First-principles data

L12 Ni3Ge, under uniaxial strain of +1.6% in the [111] direction | PBEsol | average DOS within approximately ±0.2 eV of the Fermi level: 0.595 states/eV per atom | mean Fermi velocity ⟨vF⟩: 1.443 10⁵ m/s | elastic strain energy: 2.627 meV atom⁻¹ | uniaxial tensile stress (negative in compression): 4.720 GPa
Mg3Sc4Zr in P4/mmm | r2SCAN | average DOS within approximately ±0.2 eV of the Fermi level: 0.991 states/eV per atom